crystal	symmetry	method	spin moment of Zr [μB]	spin moment of Co [μB]
C15 ZrCo2	Fd-3m	B3LYP	0.46	1.91